Calculated properties

We ran DFT (PBEsol) on Al3PAs2 (Imm2) and found that its lowest ω_opt(Γ) (< 0 if imaginary) is 91.85 1/cm. We ran DFT (PBEsol) on Ta6Ru5Rh (C2/m) and found that its lowest ω_opt(Γ) (< 0 if imaginary) is -48.12 1/cm. We ran DFT (PBEsol) on LuBiO4 (P2/c) and found that its lowest ω_opt(Γ) (< 0 if imaginary) is 39.33 1/cm. We ran DFT (PBEsol) on Sc6MoAs2 (P-62m) and found that its lowest ω_opt(Γ) (< 0 if imaginary) is 105.6 1/cm. We ran PET-OMAD-S (machine-learned potential) on Sc4RuCu2Ga (R-3m) and found that its lowest ω_opt(Γ) (< 0 if imaginary) is 84.34 1/cm. We ran DFT (PBEsol) on MgZrSb (I4/mmm) and found that its lowest ω_opt(Γ) (< 0 if imaginary) is 86.34 1/cm. We ran DFT (PBEsol) on La5NiTe2 (Pbam) and found that its lowest ω_opt(Γ) (< 0 if imaginary) is 31.37 1/cm. When Ir2Co5 (R-3m) is calculated with DFT (PBEsol), the lowest ω_opt(Γ) (< 0 if imaginary) is 52.07 1/cm.